DFT results

compound	system	method	remark	result
Pca2_1 Hf0.5Zr0.5O2 (011) slab in vacuum (12 cation layers)	polar axis c, Hf and Zr in alternate planes, bare	r²SCAN+rVV10	not checked against measurements; includes the effect of the field from its faces' net charge; it may have no barrier to the lower form; only metastable	slab energy in excess of the bulk crystal divided by the total area of both surfaces 2.273 J/m^2; ΔE_tot w.r.t. the bulk P21/c phase 481.7 meV per cation; E − E_min (E_min: lowest energy found for this film) 90 meV per cation
Pca2_1 ZrO2 (111) slab in vacuum (5 cation layers)	polar axis c, with 4 × (O replaced by 2 F) on each face per 46 Å² cell	PBEsol on r²SCAN+rVV10 geometries	not checked against measurements; includes the effect of the field from its faces' net charge	area-normalized excess energy ΔE/2A (average of both faces, relative to the crystal and free HF and H2O at 0 K) -0.968 J/m^2; excess energy over the bulk monoclinic (P21/c) polymorph and free HF and H2O molecules at 0 K -224.3 meV per cation
free-standing wurtzite (P6_3mc) GaN(0001) slab with 6 cation layers	2×2 cell, with 1 × (OH⁻ added on the positive face and H⁺ added on the negative face) per 35 Å² cell	r²SCAN+rVV10	not checked against measurements; unsure, as the film's gap is nearly or fully closed in r2SCAN+rVV10; without spin, though a triplet is lower in r2SCAN+rVV10; includes the effect of the field from its faces' net charge; it may have no barrier to the lower form; only metastable	slab energy in excess of the bulk crystal and free H2O at 0 K, divided by the total area of both surfaces 2.346 J/m^2; energy relative to bulk wurtzite (P63mc) and isolated H2O at 0 K 428.7 meV per cation; reaction energy relative to the bare film per pair of charges added to the surfaces, with uptake of H2O (negative if favorable) -5.088 eV; E − E_min (E_min: lowest energy found for this film) 66 meV per cation
substrate-free film of 2 cation layers cut parallel to (001) from crystalline TiO2 of the α-PbO2 structure type (Pbcn)	indexed on a 4.5 × 5.5 × 4.9 Å cell, bare	PBEsol on r²SCAN+rVV10 geometries	not checked against measurements; the film left that phase as it relaxed, and what it became depends on the search	slab energy in excess of the bulk crystal divided by the total area of both surfaces 0.813 J/m^2